HSE06 on r2SCAN geometries run on a-InGaZnO₄ (cooling rate 270 K/ps), Zn atom (bonded to 4 O at 1.88 to 2.13 Å), defect-free, quenched sample 4 (remark: such values missed their lab check; a learned potential made the glass) finished: C_Q(⁶⁷Zn) = -25.4 MHz